Computed values

monoclinic ZrO2 [P2_1/c, #14], complex formed by a substitutional Ti impurity at the Zr site and a vacant O site, charge -1, spin 1/2, on the O site with 3 Zr at a mean 2.09 Å, about C1 symmetry, nucleus: Zr with 6 O at 2.04 to 2.29 Å, 3.36 Å from the atom with the most spin
functional: HSE06
remark: hardly checked against measurements for such a metal; the isotropic part lacks core polarization
axial ⁹¹Zr hyperfine coupling b (A∥ = a + 2b): -2.29 MHz

monoclinic HfO2 [P21/c], N on O's site next to Ta on Hf's site, on the O site with 3 Hf neighbours at a mean 2.08 Å, net spin 0 μB at charge +2 and 1 μB at charge +1
functional: r2SCAN
remark: one charge is never the lowest (negative U); one vibration describes it poorly; such values missed their lab check
effective phonon energy (charge +2, along the +2/+1 configuration coordinate): 61 meV
Huang Rhys factor (charge +1, from the geometry of charge +2): 94
effective phonon energy (charge +1, along the +2/+1 configuration coordinate): 38 meV

amorphous oxide with a metal composition of In:Ga:Zn = 1:2:1, Zn atom (bonded to 3 O; 3.40 Å from the defect) at an O vacancy holding two H (charge 0; as two H on metals; the missing O was bonded to 2 Ga and 1 Zn; nearest metals Zn at 1.7 Å, Ga at 1.9 Å, Ga at 2.1 Å, Ga at 3.1 Å and Zn at 3.3 Å)
functional: r2SCAN
remark: not checked against measurements; a learned potential made the glass; with the core hole its sign may differ
initial-state Zn 1s binding-energy shift (relative to its element's mean in the defect-free film): 0.24 eV
initial-state Zn 1s binding-energy shift (relative to the same atom without the defect): 0.05 eV

C adatom sitting over a second-layer C, with a dangling bond and three Si back-bonds, near the SiO2 interface on polar 4H-SiC faces, 0.5 Å into the amorphous SiO2 from interface 1, the Si face, (0001), of 4H-SiC against SiO2, total charge +1, reaction: among the atoms of C-H + H in a bond of the channel, a step that breaks C-H, Si-C and Si-H and forms C-Si and C-H
functional: HISS
remark: one path at one site in one model; a more direct path may be much lower; the same calculation in HSE06 missed its lab check
energy of the transition state relative to the neutral dangling bond alone, H2 in the gas and a hole at the valence edge of 4H-SiC: -1.20 eV